Computed values

r2SCAN-D4//ωB97X-D3(BJ) predicts that the gas-phase ligand exchange Ir(hfac)(CO)2 + AlH3 → IrH(CO)2 + AlH2(hfac) (hfac: hexafluoroacetylacetonate) (remark: not checked against measurements) has an enthalpy change of the reaction at 298 K of -57.4 kJ mol⁻¹.

PBE0-D3(BJ)//ωB97X-D3(BJ) gives the gas-phase reaction of PtCl2(CO) with H2 giving the oxidative-addition product PtH2Cl2(CO) (remark: the same calculation in ωB97M-V missed its lab check on transition metals' reaction enthalpies; a species has a lower, rearranged form) an enthalpy change of the reaction at 298 K of -8.5 kJ mol⁻¹.

r2SCAN+rVV10//PBE0-D3(BJ) predicts that the gas-phase reaction Ni(tmeda)Cl2 → Ni(CH3N(CH2)CH2CH2N(CH3)CH3)Cl + HCl (tmeda: tetramethylethylenediamine) (remark: not checked against measurements; a ground state's spin is unsure) has a reaction enthalpy ΔrH at T = 298 K of 232.8 kJ mol⁻¹.

PW6B95-D3(BJ)//ωB97X-D3(BJ) gives the gas-phase ligand exchange Ti(N(CH3)2)4 + AlCl3 → Ti(N(CH3)2)3Cl + Al(N(CH3)2)Cl2 (remark: not checked against measurements) an enthalpy change of the reaction at 298 K of -59.4 kJ mol⁻¹.

ωB97M-V//PBE0-D3(BJ) predicts that the gas-phase reaction CH3C(CH3)NCCH → CH3CNCCH + CH3 (remark: not checked against measurements) has a reaction enthalpy ΔrH at T = 298 K of 394.5 kJ mol⁻¹.

r2SCAN-D4//ωB97X-D3(BJ) gives the gas-phase ligand exchange SiH3N(CH3)2 + SiH3N(CH3)2 → SiH2(N(CH3)2)2 + SiH4 (remark: not checked against measurements) an enthalpy change of the reaction at 298 K of -26.9 kJ mol⁻¹.

r2SCAN-D4//ωB97X-D3(BJ) predicts that the gas-phase oxidative addition RhCp + NH3 → RhH(NH2)Cp (remark: the same calculation in ωB97M-V missed its lab check on transition metals' reaction enthalpies) has an enthalpy change of the reaction at 298 K of -165.8 kJ mol⁻¹.

ωB97M-V//PBE0-D3(BJ) predicts that the gas-phase reaction SeH(OH) → Se + H2O (remark: not checked against measurements) has a reaction enthalpy ΔHr at T = 298 K of 74.9 kJ mol⁻¹, a G(products) − G(reactants) at 298 K and 1 bar of 44 kJ mol⁻¹, a G(products) − G(reactants) at 500 K and 1 bar of 23 kJ mol⁻¹ and a G(products) − G(reactants) at 700 K and 1 bar of 2 kJ mol⁻¹.

ωB97M-V//PBE0-D3(BJ) gives the gas-phase reaction Al(OiPr)3 → AlH(OiPr)2 + Me2CO (remark: not checked against measurements) a reaction enthalpy ΔHr at T = 298 K of 176.1 kJ mol⁻¹, a G(products) − G(reactants) at 298 K and 1 bar of 116 kJ mol⁻¹, a G(products) − G(reactants) at 500 K and 1 bar of 73 kJ mol⁻¹ and a G(products) − G(reactants) at 700 K and 1 bar of 30 kJ mol⁻¹.

r2SCAN-D4//PBE0-D3(BJ) gives the gas-phase reaction cyclo[CH(SiH3)CHCHCHCH] → cyclo[C(SiH2)CHCHCHCH] + H2 (remark: not checked against measurements) a reaction enthalpy ΔrH at T = 298 K of 178.0 kJ mol⁻¹.

PW6B95-D3(BJ)//ωB97X-D3(BJ) predicts that the abstraction reaction MoO2I2 + SiH3 → MoO2I + SiH3I in the gas phase (remark: the same calculation in ωB97M-V missed its lab check on transition metals' reaction enthalpies) has an enthalpy change of the reaction at 298 K of -28.6 kJ mol⁻¹.

r2SCAN-D4//PBE0-D3(BJ) predicts that the gas-phase reaction cyclo[C(O)CH2CHCHCHCHCHCH] → cyclo[C(O)CHCHCHCHCHCHCH] + H (remark: a species has a lower, rearranged form) has a reaction enthalpy ΔrH at T = 298 K of 334.9 kJ mol⁻¹.

r2SCAN-D4//PBE0-D3(BJ) gives the gas-phase reaction MoO2HCl → MoO2 + HCl (remark: not checked against measurements) a reaction enthalpy ΔHr at T = 298 K of 318.8 kJ mol⁻¹.

ωB97M(2)//PBE0-D3(BJ) gives the gas-phase reaction Sb(OMe)3 + NH3 → Sb(NH2)(OMe)2 + MeOH (remark: not checked against measurements) a reaction enthalpy ΔHr at T = 298 K of 32.8 kJ mol⁻¹.

r2SCAN-D4//ωB97X-D3(BJ) gives the gas-phase oxidative addition Ir(hfac)(CO) + H2 → IrH2(hfac)(CO) (hfac: hexafluoroacetylacetonate) (remark: the same calculation in ωB97M-V missed its lab check on transition metals' reaction enthalpies) an enthalpy change of the reaction at 298 K of -200.0 kJ mol⁻¹.

r2SCAN-D4//ωB97X-D3(BJ) predicts that the homogeneous gas reaction in which HfI4 and Si2H6 swap ligands to yield HfHI3 and SiH3SiH2I (remark: not checked against measurements) has an enthalpy change of the reaction at 298 K of 113.5 kJ mol⁻¹.

r2SCAN-D4//PBE0-D3(BJ) predicts that the gas-phase reaction Si(NMe2)4 + HF → SiF(NMe2)3 + HNMe2 (remark: not checked against measurements) has a reaction enthalpy ΔHr at T = 298 K of -97.4 kJ mol⁻¹.

ωB97M-V//PBE0-D3(BJ) predicts that the gas-phase reaction Ir(C5Me5)(C2H4)2 + NH3 → Ir(NH2)(C2H4)2 + C5Me5H (remark: not checked against measurements) has a reaction enthalpy ΔHr at T = 298 K of 246.8 kJ mol⁻¹, a G(products) − G(reactants) at 298 K and 1 bar of 233 kJ mol⁻¹, a G(products) − G(reactants) at 500 K and 1 bar of 223 kJ mol⁻¹ and a G(products) − G(reactants) at 700 K and 1 bar of 214 kJ mol⁻¹.

r2SCAN+rVV10//PBE0-D3(BJ) gives the gas-phase reaction BHF2 → BF2 + H (remark: not checked against measurements) a reaction enthalpy ΔrH at T = 298 K of 430.9 kJ mol⁻¹.

ωB97M-V//ωB97X-D3(BJ) predicts that the gas-phase conversion of SiCl4 to SiCl3NHC(CH3)3 via protonolysis by (CH3)3CNH2 with release of HCl has an enthalpy change of the reaction at 298 K of 7.3 kJ mol⁻¹, a Gibbs free energy of reaction at 100 °C and 1 bar of 12.3 kJ mol⁻¹, a Gibbs free energy of reaction at 200 °C and 1 bar of 14.2 kJ mol⁻¹, a Gibbs free energy of reaction at 300 °C and 1 bar of 16.0 kJ mol⁻¹ and a Gibbs free energy of reaction at 400 °C and 1 bar of 17.8 kJ mol⁻¹.

rev-vdW-DF2//PBE0-D3(BJ) gives the gas-phase reaction Al(CH3CH(CH2)CH3)2Cp → Al(CH3CH(CH2)CH3)(CH3CHCH2)Cp + CH3 (remark: not checked against measurements) a reaction enthalpy ΔrH at T = 298 K of 310.3 kJ mol⁻¹.

PW6B95-D3(BJ)//ωB97X-D3(BJ) predicts that the gas-phase reaction HfCpCl3 + B(OH)(OSiH3)2 → Hf(OB(OSiH3)2)CpCl2 + HCl (second reactant: a molecular model of boron's hydroxyl; surface modeled: silica) (remark: not checked against measurements) has an enthalpy change of the reaction at 298 K of 12.2 kJ mol⁻¹.

PBE0-D3(BJ) gives the gas-phase reaction HfCl3(O2CH) → HfHCl3 + CO2 (remark: not checked against measurements) a reaction enthalpy ΔHr at T = 298 K of 174.6 kJ mol⁻¹ and a ΔS_rxn at 298 K and 1 bar of 142 J/(mol K).

ωB97M(2)//PBE0-D3(BJ) gives the gas-phase reaction AsH2(NMe2) → AsH3 + MeN=CH2 (remark: not checked against measurements) a reaction enthalpy ΔHr at T = 298 K of 64.3 kJ mol⁻¹.

CCSD(T)//PBE0-D3(BJ) predicts that the gas-phase reaction BH2(OiPr) → BH2(OH) + propene (remark: not checked against measurements) has a reaction enthalpy ΔHr at T = 298 K of 66.0 kJ mol⁻¹.

r2SCAN-D4//PBE0-D3(BJ) predicts that the gas-phase reaction GaH2(SiMe3) → GaH + SiHMe3 (remark: not checked against measurements) has a reaction enthalpy ΔHr at T = 298 K of 76.9 kJ mol⁻¹.

ωB97M(2)//PBE0-D3(BJ) gives the gas-phase reaction Ti(MeCp)(OiPr)3 → Ti(MeCp)(OH)(OiPr)2 + propene (remark: not checked against measurements) a reaction enthalpy ΔHr at T = 298 K of 78.1 kJ mol⁻¹.

PBE0-D3(BJ)//ωB97X-D3(BJ) gives the gas-phase abstraction Ir(EtCp)(cod) + H → Ir(cyclo[C(CH2CH2)CHCHCHCH])(cod) + H2 (cod: 1,5-cyclooctadiene) (remark: the same calculation in ωB97M-V missed its lab check on transition metals' reaction enthalpies) an enthalpy change of the reaction at 298 K of -6.3 kJ mol⁻¹.

RPBE//PBE0-D3(BJ) gives the gas-phase reaction Al(dmap)(CH3)2 → Al(CH3NCH2CH(CH3)O)(CH3)2 + CH3 (dmap: 1-dimethylamino-2-propoxide) (remark: not checked against measurements) a reaction enthalpy ΔrH at T = 298 K of 246.2 kJ mol⁻¹.

ωB97M-V//ωB97X-D3(BJ) gives the gas-phase protolysis RuCp2 + N2H4 → Ru(NH2NH)Cp + CpH (remark: this method missed its lab check on transition metals' reaction enthalpies) an enthalpy change of the reaction at 298 K of 233.7 kJ mol⁻¹, a Gibbs free energy of reaction at 100 °C and 1 bar of 215.2 kJ mol⁻¹, a Gibbs free energy of reaction at 200 °C and 1 bar of 210.6 kJ mol⁻¹, a Gibbs free energy of reaction at 300 °C and 1 bar of 206.1 kJ mol⁻¹ and a Gibbs free energy of reaction at 400 °C and 1 bar of 201.6 kJ mol⁻¹.

ωB97M(2)//PBE0-D3(BJ) gives the gas-phase reaction Ag(acac) + H2O → Ag(OH) + Hacac (acac: acetylacetonato) (remark: not checked against measurements) a reaction enthalpy ΔHr at T = 298 K of 92.9 kJ mol⁻¹.

PBE0-D3(BJ) gives the gas-phase reaction Ru(acac)3 → Ru(acac)2 + acac (acac: acetylacetonate) (remark: not checked against measurements) a reaction enthalpy ΔrH at T = 298 K of 303.7 kJ mol⁻¹ and a ΔS_rxn (298 K, 1 bar) of 223 J/(mol K).